Within optB88-vdW//r2SCAN+rVV10, the reaction Mo(cht)(CO)3 → Mo(cht)(CO)2* + CO* (Mo(cht)(CO)3 = tricarbonyl(cycloheptatriene)molybdenum) at a full inhibitor layer of 3-hexyne (bound by hexyne → C6H9* + ½ H2; 3.3 per nm²), less one molecule per cell, on pristine Mo(110) (A = 1.54 nm² per cell) (remark: not checked against measurements; a spectator ligand has slipped on or left its metal) is found to have an energy change of reaction from isolated reactants to adsorbed products of -2.51 eV.
Within r2SCAN+rVV10, the reaction [C4H10O3P]* + HfI4 → I* + [C4H10O3P]HfI3* at a full inhibitor layer of butylphosphonic acid (bound by BuPO3H2 → PC4H10O3* + ½ H2; 5.7 per nm²), less one molecule per cell, on pristine Ru(0001) (A = 1.57 nm² per cell) (remark: not checked against measurements; a chelated product may be lower; the reference layer relaxed to a lower form) is found to have an energy change of reaction from isolated reactants to adsorbed products of -1.76 eV.